At the HSE06 on r2SCAN geometries level, an O atom (bonded to 1 In and 2 Ga; 2.77 Å from the defect) at interstitial H (charge +1; as a hydroxyl; nearest metals Ga at 2.4 Å, In at 2.5 Å, In at 2.7 Å, In at 2.9 Å and In at 3.0 Å) in glassy InGaZnO₄ (remark: such values missed their lab check; a learned potential made the glass) shows a ¹⁷O NMR quadrupolar coupling parameter C_Q of 5.57 MHz.
At the PBEsol on rescaled r2SCAN geometries level, interstitial H in TaB2 (P6/mmm) (most stable site, H next to 2 B and 3 Ta, H taken from H2 gas) (remark: not checked against measurements; the real crystal is probably full of vacancies, unlike this ideal one) shows a dissolution energy neglecting zero-point vibrations of 2.42 eV and an impurity solution energy after r2SCAN zero-point correction of 2.51 eV.
According to LAK on r2SCAN geometries, an O atom (bonded to 2 In and 1 Ga; 3.76 Å from the defect) at interstitial H (charge -1; as H on metal; nearest metals Ga at 1.8 Å, Zn at 1.9 Å, In at 2.0 Å, Ga at 3.3 Å and Zn at 3.7 Å) in amorphous In-Ga-Zn oxide (In:Ga:Zn = 2:2:1) (remark: such values missed their lab check; a learned potential made the glass; usually not the lowest form at this charge) has a ¹⁷O NMR quadrupolar coupling parameter C_Q of 4.69 MHz.
According to r2SCAN+rVV10//rev-vdW-DF2, the (101) surface of Ni2Si (Pnma) (outer planes as cut: Si/Ni/Ni/Si at depths of 0.0/0.3/1.1/1.4 Å, axes: 5.0 × 3.7 × 7.0 Å) (remark: not checked against measurements) has a surface formation energy (at mid-range chemical potentials) of 2.74 J m⁻².
At the r2SCAN-D4//ωB97X-D3(BJ) level, the gas-phase dissociative electron attachment e⁻ + InCl2(dmae) → InCl2⁻ + dmae (dmae: 2-dimethylaminoethoxo) (remark: not checked against measurements) shows a thermochemical reaction threshold ΔE(0 K) of 0.37 eV.
At the r2SCAN+rVV10//rev-vdW-DF2 level, SiBr₄* → SiBr₃* + Br* on the Si-terminated (101̄1) surface of hexagonal MoSi₂ (remark: the same calculation in rev-vdW-DF2 missed its lab check; the surface itself rearranges) shows an energy barrier for the surface reaction from the adsorbed initial state of 0.68 eV and a transition-state level on the energy profile, with the gas-phase reactant as zero of 0.13 eV.
At the transition-state theory on r2SCAN+rVV10 level, the etch step (*O)3Si(CH3) + H2O(g) → (*O)3Si(OH) + CH4(g) (H2O replacing CH3) on α-cristobalite SiO2(101) with 4.9 single silanols per nm² (1.63 nm² cell) (remark: this method missed its lab check on barriers) shows a decadic logarithm of the barrier-crossing frequency per vacant site in s⁻¹ from the gas at 1 Torr and 250 °C of -13.1, a decadic logarithm of the barrier-crossing frequency per vacant site in s⁻¹ from the gas at 1 Torr and 600 °C of -7.0, a log10(k/s⁻¹) for barrier crossing from the adsorbed state at 25 °C of -24.6, a log10(k/s⁻¹) for barrier crossing from the adsorbed state at 250 °C of -8.9 and a log10(k/s⁻¹) for barrier crossing from the adsorbed state at 600 °C of -0.5.
At the rev-vdW-DF2 level, the reaction CH2NCH* → CH2N* + CH* on Si-terminated tetragonal WSi2(112) (remark: this method missed its lab check; the barrier may be too low, as DFT didn't follow the whole path) shows an energy barrier for the surface reaction from the adsorbed initial state of 1.47 eV.
At the r2SCAN on HSE06 geometries level, the V_O–Sn_Hf pair in monoclinic hafnium(IV) oxide (#14) (charge state -1, total spin 1/2, O site with CN = 3 (avg. O–Hf 2.08 Å), point group ≈ C1) shows a combined contribution of all hafnium atoms to the net spin magnetisation of 0.29 electrons, a combined contribution of all oxygen atoms to the net spin magnetisation of 0.34 electrons and a combined contribution of all tin atoms to the net spin magnetisation of 0.37 electrons.
According to B3LYP-D4/C-PCM, the second transition state in the aqueous oxidation of the Si-Ge bond of SiH(GeH3)2-GeH3 (a cluster model of SiGe) by HO2⁻ (3 further explicit waters, etchant at 1 mol/L, multistep oxidation; at this point: Ge-O forms, Si-Ge breaks and O-O breaks) has a distance between the central Si and the leaving Ge of 2.531 Å and an imaginary frequency magnitude of 517 cm^-1.
At the r2SCAN+rVV10//rev-vdW-DF2 level, the reaction Ti(N(CH3)2)Cp(NH)* → Ti(N(CH3)2)(Cp)* + NH* on N/Ti-terminated TiN(100) (remark: this method puts whole depositions too far uphill) shows a reaction energy E_rxn, non-interacting separate adsorbates of 1.97 eV.
At the optB88-vdW//rev-vdW-DF2 level, SiH3OH adsorbed on Mo(321) (remark: the same calculation in rev-vdW-DF2 missed its lab check on binding energies; some starts fell apart, so it may be short-lived) shows a ΔG of adsorption at 200 °C and a pressure of 10 Pa, harmonic adsorbate model of -0.93 eV, a ΔG of adsorption at 300 °C and a pressure of 10 Pa, harmonic adsorbate model of -0.66 eV and a ΔG of adsorption at 400 °C and a pressure of 10 Pa, harmonic adsorbate model of -0.38 eV.
At the PW6B95-D3(BJ)//ωB97X-D3(BJ) (ωB97X-V for some structures) level, the gas-phase reaction MoCl5 + Si(NH2)4 → Mo(NHSi(NH2)3)Cl4 + HCl (second reactant: a molecular model of an amino group; surface modeled: silicon nitride) (remark: not checked against measurements; the new group bends back onto the metal, which a surface may not allow) shows an enthalpy change of the reaction at 298 K of -64.7 kJ mol⁻¹.
According to HSE06 on r2SCAN geometries, an O atom (bonded to 2 Ga and 1 Zn; to 2 Ga and 2 Zn without the defect; 2.68 Å from the defect) at an O vacancy (charge +2; the missing O was bonded to 1 In, 1 Ga and 1 Zn; nearest metals Ga at 2.3 Å, Zn at 2.4 Å, In at 2.5 Å, Ga at 2.7 Å and Zn at 3.2 Å) in amorphous In-Ga-Zn oxide (In:Ga:Zn = 1:3:6) (remark: such values missed their lab check; a learned potential made the glass) has a ¹⁷O NMR quadrupolar coupling parameter C_Q of 5.47 MHz.
At the r2SCAN+rVV10 level, ML α-In₂Se₃ (at -2% biaxial strain, uniform polarization reversal at fixed lattice, starting with the fourfold metal below and sixfold above, s is the path length over all atoms) (remark: not checked against measurements) shows an energy relative to the start at s = 2.94 Å of -39.1 meV per 5-atom cell, an energy relative to the start at s = 3.38 Å of -25.0 meV per 5-atom cell, an energy relative to the start at s = 3.79 Å of 5.1 meV per 5-atom cell, an energy relative to the start at s = 4.25 Å of 21.0 meV per 5-atom cell, an energy relative to the start at s = 4.66 Å of 16.9 meV per 5-atom cell and an energy relative to the start at s = 5.07 Å of 5.9 meV per 5-atom cell.
At the HSE06 on r2SCAN geometries level, an In atom (bonded to 5 O at 2.08 to 2.18 Å) in amorphous In-Ga-Zn oxide (In:Ga:Zn = 4:1:1) (defect-free, quenched sample 1) (remark: such values missed their lab check, which had only other elements; a learned potential made the glass; the sign means little, as η is near 1) shows a ¹¹⁵In quadrupolar coupling constant C_Q of 183 MHz.